transition-state theory on ωB97M-V//r²SCAN+rVV10 gives the reaction N-MoF5* + NH3 + NH3 → N-MoF4(NH2)* + NH3·HF (co-reactant's ligand exchange; following N-H* + MoF6 → N-MoF5* + HF; the grafted Mo is bonded to one N of the surface; one surface proton has also moved) on β-Si3N4(0001) with 6.0 NH2 and 6.0 NH per nm² (1.50 nm² cell) (remark: r2SCAN+rVV10 missed its lab check on barriers; the products lie above the transition state; the relay never takes the proton) a log10(k/s⁻¹) from the adsorbed state at 100 °C of 1.7, a log10(k/s⁻¹) from the adsorbed state at 200 °C of 3.8, a log10(k/s⁻¹) from the adsorbed state at 300 °C of 5.2 and a log10(k/s⁻¹) from the adsorbed state at 400 °C of 6.1. LAK ΔSCF on r²SCAN geometries predicts that an O atom (of a hydroxyl; neighbours Ga at 1.84 Å (which has 4 O), Zn at 2.00 Å (4 O); H at 0.982 Å; 0.98 Å from the defect) at interstitial H (charge +1; as a hydroxyl; nearest metals Ga at 2.3 Å, Zn at 2.6 Å, Zn at 2.8 Å, Ga at 3.3 Å and In at 3.5 Å) in low-density a-InGaZnO4 (ρ = 5.24 g/cm³) (remark: a learned potential made the glass; without the cell's charged background, about 0.2 eV higher per unit of positive charge) has an O 1s chemical shift in binding energy, referenced to the average of all O sites in the defect-free film of 1.95 eV. RPBE//rev-vdW-DF2 predicts that the bond scission of adsorbed CFO that gives CO* and F* on ruthenium (0001) has an ETS − EIS, with the adsorbed reactant as initial state of 0.39 eV. rev-vdW-DF2 predicts that a single Nb-for-Ni substitution 1.7 Å under the mixed Ni–Si termination of NiSi(111) (axes b < a < c) (remark: metastable, as a structure with a displaced host atom lies lower) has a h_Nb above the clean-surface top atomic plane of -1.13 Å, a Nb displacement from the ideal lattice site of 0.63 Å, a distance between Nb and the closest Ni atom of 2.53 Å, a distance between Nb and the closest Si atom of 2.53 Å, a Bader effective charge of Nb of 0.85 e and a greatest distance moved by a host atom of 1.08 Å. CCSD(T)//ωB97X-D3(BJ) gives the gas-phase bond fission of AsO2I yielding AsO2 + I (remark: not checked against measurements) an energy required to break the bond at T = 0 K of 1.56 eV. HSE06 on r²SCAN+rVV10 geometries predicts that the polar Pca2₁ phase of ZrO2 with 3.12 cat.% Mg and compensating vacancies on 1.56% of O sites ((111) film at +3% biaxial strain, one quasi-random Zr31MgO63 cell, uniform polarization reversal with oxygen crossing the cation planes, through Pbcm) (remark: not checked against measurements; the polar phase is strongly distorted) has a polarisation switching barrier of 175.8 meV per formula unit. ωB97M-V//ωB97X-D3(BJ) predicts that gaseous EtCOMe (name: 2-butanone) has a VIE of 9.53 eV and an adiabatic ionisation potential (AIP) of 9.38 eV. r²SCAN on r²SCAN+rVV10 geometries gives a Cl atom (bonded to Al, and to Si of the surface; one of 2 alike) of intact adsorbed AlMeCl2 on clean Si(100)-p(2×2) with buckled dimers (coverage 0.85 per nm²) (remark: at best metastable, as a reacted form is lower) a Bader effective charge of chlorine in the ground state of -0.79 e, a final-state Bader charge of Cl, including the core-hole charge of -0.09 e, an increase in the adsorbate's Bader electron population with the core hole (an overestimate of the charge transfer) of 0.28 and a peak-to-peak variation of the initial-state chlorine 2p3/2 shift among like atoms of 0.09 eV. r2SCAN gives V_O in TiN(001)/a-HfO2/TiN(001) with 5.2 additional O/nm² (2.1 Å from the electrode's outer plane at interface 1, at a site bonded to 1 Hf + 1 Ti, 8.6×10¹³ per cm²) (remark: one site in one model; only its sign was checked against measurements) a change in the barrier to electrons at the gate electrode (positive when the effective work function goes up) of -0.23 eV. r²SCAN-D4//PBE0-D3(BJ) predicts that the gas-phase reaction TeEt2 → TeHEt + C2H4 (remark: not checked against measurements) has a ΔH_rxn at 298 K of 102.9 kJ mol⁻¹. scalar-relativistic ωB97M-V predicts that an isolated pair of neutral Li and Os atoms (lowest electronic state found, relative to the separate atoms) (remark: not checked against measurements; lacks spin-orbit coupling, which matters here) has an interaction energy at a separation of 1.3 Å of 6.990 eV, an interaction energy at a separation of 1.4 Å of 4.304 eV, an interaction energy at a separation of 1.5 Å of 2.510 eV, an interaction energy at a separation of 1.6 Å of 1.245 eV, an interaction energy at a separation of 1.8 Å of -0.355 eV and an interaction energy at a separation of 2 Å of -1.170 eV. r2SCAN gives the Pd_{i} defect in 4H-SiC (in the lowest form on its migration path) (remark: a rival form or path lies close; not checked against measurements) an algebraically smallest eigenvalue of Pij, the elastic dipole tensor, in the 0 charge state (positive if the crystal expands) of 18.2 eV, a median of the three elastic dipole tensor eigenvalues for the defect with charge 0 (positive when the crystal tends to expand) of 28.0 eV and a P1 in the 0 charge state (elastic dipole principal values ordered P1 ≥ P2 ≥ P3, positive for dilatation of the crystal) of 40.0 eV. RPBE ΔSCF on r²SCAN+rVV10 geometries predicts that a C atom (in C12H13Ru; bonded to 2 C and Ru, and to Ru of the surface) of reacted (benzene)(1,3-cyclohexadiene)ruthenium (split into C12H13Ru (on Al and Ru) and H (on Ru)) on bare RuAl(110) surface (coverage 1.00 per nm²) (remark: not checked against measurements; other products may be lower) has a core-level C 1s binding-energy shift (relative to C bonded to H, 2 C and Ru in gaseous Ru(C6H6)(chd), 1.42, 1.43 and 2.13 Å from its heavy neighbours, after adding the adsorbate-free surface's work function) of -0.88 eV. r2SCAN gives a-SiO2/a-InGaZnO4 interface with a nearby oxygen vacancy (6.4 Å into the amorphous InGaZnO4 from interface 1, total charge 0, reaction: the O vacancy + H2 → 2 H on its cations) (remark: one path at one site in one model; may include a change elsewhere in the stack; the reactants have a lower arrangement; not checked against measurements) a forward reaction barrier of 0.09 eV and a ΔE_rxn of -1.16 eV. RPBE//rev-vdW-DF2 predicts that the reaction Mo(N(CH3)2)4(NH2)* → Mo(N(CH3)2)4(NH)* + H* on Mo/N-terminated β-Mo2N(001) has an ETS − EIS, with the adsorbed reactant as initial state of 1.27 eV. r2SCAN gives an O atom (of a hydroxyl; neighbours Zn at 1.99 Å (which has 4 O), Zn at 2.04 Å (3 O), In at 2.40 Å (6 O); H at 0.995 Å; 1.0 Å from the defect) at interstitial H (charge -1; as a hydroxyl; nearest metals Zn at 2.4 Å, Zn at 2.4 Å, Zn at 2.5 Å, In at 2.8 Å and In at 2.9 Å) in amorphous In-Ga-Zn-O (In:Ga:Zn = 3:1:2) (remark: not checked against measurements; a learned potential made the glass; metals trap two of the electrons, and in HSE06 such forms are almost never as stable as charge +1; without the cell's charged background, about 0.2 eV higher per unit of positive charge; with the core hole its sign may differ) an initial-state oxygen 1s core-electron binding energy minus its mean value in the film without defects of 0.31 eV and a defect-induced initial-state shift in the O 1s binding energy of the same atom of -0.04 eV. ωB97X-D3(BJ) predicts that gaseous Sb(iPr)Cl2⁺ (doublet, cation of: dichloro(isopropyl)antimony) has a zero-point vibrational energy (ZPVE) of 2.587 eV. harmonic transition-state theory on optB88-vdW//rev-vdW-DF2 gives cleavage of bromine from surface-bound SiBrI2, with SiI2 and Br both staying adsorbed, on tetragonal WSi2(112) terminated by silicon (remark: the same calculation in rev-vdW-DF2 missed its lab check on barriers; a pose with a barely broken bond is lower; the saddle has no imaginary mode on a rigid slab) a log10(k_rev/s⁻¹) at 300 °C, per site at unit coverages of 6.6. r²SCAN+rVV10 predicts that SiF4 on α-cristobalite SiO2(101) with 4.9 Si-CH3/nm² (coverage 0.61 per nm², intact) has a nearest nonbonded approach of adsorbate Si to surface H of 3.03 Å and a largest Δr(Si–F) upon adsorption of 0.002 Å. r²SCAN with semicore states gives an In atom (bonded to 6 O at 2.08 to 2.64 Å) in amorphous In-Ga-Zn-O (In:Ga:Zn = 2:1:1) (defect-free, quenched sample 4) (remark: such values missed their lab check, which had only other elements; a learned potential made the glass) a quadrupole coupling constant C_Q of ¹¹⁵In of -257 MHz. RPBE//r²SCAN+rVV10 gives an inhibitor layer of 1-octanethiol (bound by OctSH → C8H17S* + ½ H2) on bare Mo(110) slab (1.54 nm² cell) (remark: r2SCAN+rVV10 missed its lab check on layers' densities and losses) a coverage-dependent reaction energy per added molecule (3.9 to 4.6 molecules per nm²) of -0.88 eV, a coverage-dependent reaction energy per added molecule (4.6 to 5.2 molecules per nm²) of 0.83 eV, a coverage-dependent reaction energy per added molecule (5.2 to 5.9 molecules per nm²) of 0.66 eV and a coverage-dependent reaction energy per added molecule (5.9 to 6.5 molecules per nm²) of 6.30 eV. ωB97M-V//r²SCAN+rVV10 gives WF6 adsorption on clean P4_2/mnm SnO2(110) (coverage 0.78 per nm², intact) (remark: not checked against measurements; partly dissociated, with a bond stretched by over 18%; depends on the slab's thickness) an adsorption energy (negative if bound) of -1.71 eV. r²SCAN+rVV10 predicts that the band of the Si-C stretch of CH3 bonded to Si (mixed with the wag of SiH2 bonded to C and Ge; one mode per cell) at the reacting site after the step SiH3CH3(g) → SiH2CH3* + H* (at two bonded surface atoms (bare Ge and bare Ge)) on H-terminated Ge(110) (apart from the reaction site) (1.4 nm² cell) (remark: not checked against measurements; this method's intensities are noisy on Si and Ge, and weak ones by twofold or more; the product may have lower forms) has an IR intensity per cell with the field normal to the surface of 25 km/mol. RPBE gives the Mn_{Ag} defect in Ag (Fm-3m) an on-site magnetic moment of the Mn point defect, component along the net moment of the supercell of 4.29 μB.